First-principles data

Q: What does DFT-r2SCAN give for Mg₃(BO₃)(OH)₃ (space group P6₃/m)?
A: The centroid of the Mg-projected phonon DOS is 328 cm⁻¹, the centroid of the H-projected phonon DOS is 1643 cm⁻¹, the centroid of the B-projected phonon DOS is 895 cm⁻¹ and the centroid of the O-projected phonon DOS is 466 cm⁻¹.

Task: estimate the r2SCAN+rVV10 result for Sr₃Bi₂Se₆ (space group R-3m) (at 300 K).
Answer: frequency at 50% cumulative lattice thermal conductivity for 100 nm grains 52 cm⁻¹ and frequency at 90% cumulative lattice thermal conductivity for 100 nm grains 131 cm⁻¹

Q: What does DFT-r2SCAN give for SrAg(CO₃)₂ (space group C2/c) (remark: has imaginary modes; without LO-TO splitting)?
A: The highest Γ-point phonon frequency is 1491 cm⁻¹.

Task: estimate the DFT-r2SCAN result for Cs₂Ni₃S₄ (space group Fmmm) (at 600 K).
Answer: median group velocity of heat-carrying phonons along the direction of highest thermal conductivity 1.7 km s⁻¹ and median heat-carrier lifetime in the most thermally conductive direction 2.5 ps